Calculated properties

| compound | space group | system | method | remark | result |
|---|---|---|---|---|---|
| tetragonal Ti5Mn4Cu | P4/mmm, tetragonal | (110) slab, slab thickness = 6.3 Å | DFT (PBEsol) | doubtful | net magnetic moment μ 0.39 μB/atom |
| CaYSn2 | P4/mmm | La substituting for Y, 10% La | r2SCAN meta-GGA | - | cell parameter a 3.517 Å; unit cell dimension c 8.868 Å; avg. dopant–NN distance (12 neighbors) 3.444 Å; relative change in mean atomic volume 0.555 % |
| tetragonal BaFe2Si2 | I4/mmm, tetragonal | (100) slab, slab thickness = 8.1 Å | r2SCAN meta-GGA | doubtful: the cells may be in different spin or electronic states, so their differences needn't come from the stated change | average nearest-neighbor distance 2.456 Å; shortest interatomic distance 2.238 Å |
| WMoPt4 | - | (110) surface slab, roughly 8 Å in thickness, outermost Mo sites occupied by Ti | DFT (PBEsol) | - | workfunction 5.00 eV |